Simulation summary

[WC] YPt4Ag (F-43m): density of states within about 0.2 eV of the Fermi level = 0.739 states/eV per atom